| formula | symmetry | method | remark | total magnetic moment per atom [Bohr magnetons per atom] |
|---|---|---|---|---|
| LaPt8PbB2 | P6/mmm | r2SCAN meta-GGA | - | 0.00 |
| Cs2CoSe2 | Ibam | r2SCAN meta-GGA | - | 0.00 |
| Mg3VO4 | P2/c | r²SCAN+U | - | 0.00 |
| AgBi2F12 | P-1 | r²SCAN+rVV10 | the magnetic order is undecided | 0.07 |
| Ra6Sr7H26 | C2/m | r2SCAN meta-GGA | - | 0.00 |
| Zr5NbC6 | C2/m | r2SCAN meta-GGA | - | 0.00 |
| Cu3(SeO3)2F2 | C2/m | r²SCAN+U+rVV10 | - | 0.00 |
| Co2VSe3 | P63/mmc | r2SCAN meta-GGA | the magnetic order is undecided | 0.00 |